Calculations on Al₃PN₂ [Cmc2₁, #36] with PET-OMAD-S (machine-learned potential) yield a lowest zone-center optical phonon frequency (negative if imaginary) of 167.9 cm⁻¹.

With DFT (LDA), we obtain for Ni₂Pd₂GeSi₃ [Pm, #6] (remark: doubtful: it includes the strain energy of another functional's geometry) an E_mix (ref. Ni₄GeSi₃ and Pd₄GeSi₃, both Pm) of 45.09 meV/atom.

Calculations on a sheet of AlGa5Te5Se with hybrid DFT (HSE06) yield a calculated bandgap of 2.1 eV.

Calculations on TiSnS2Se2 [Pm] with PBE+D3(BJ) yield a unit-cell parameter a of 5.728 Å, a unit-cell edge length b of 3.572 Å, a cell parameter along the c axis of 6.423 Å, a calculated density of 4.910 g/cm3, a ⟨d_NN⟩ of 2.506 Å and a β angle of the conventional unit cell of 90.45 °.

Calculations on the HfTaSi₂ (11-20) surface [R-3m, #166] (film 5.5 angstroms in thickness) with DFT-PBE yield a work function φ of 4.4 eV.

Calculations on neutral Liᵢ in ThO₂ [Pnma, #62] (24-atom supercell) with DFT (LDA) yield a calculated maximum gap around the Fermi energy of 3.171 eV and a calculated occupied-unoccupied gap of 0.000 eV. In the lab, undoped ThO2 (Fm-3m) shows a band gap of 5.5 eV (approximate).

With DFT-PBEsol, we obtain for the Ga₃PAsSb (11-20) surface [P3m1, #156] (film 8.1 angstroms in thickness) an ionisation energy of 4.9 eV.

Calculations on neutral Fᵢ in zinc-blende InAs (32-atom supercell) with HSE06+D3(BJ) (remark: doubtful) yield a net μ_spin per cell of 3 μ_B.